Computed values

crystal	theory	remark	energy of the highest occupied state relative to the bulk valence-band top [eV]	lowest unoccupied level with respect to the bulk conduction band bottom [eV]
Σ11 (113)[1-10] symmetric tilt grain boundary in rock-salt MgO	PBEsol	from thin grains and few k-points, so it can be tenths of an eV off; the two grains' band edges are offset, which narrows the gap	-0.05	-0.51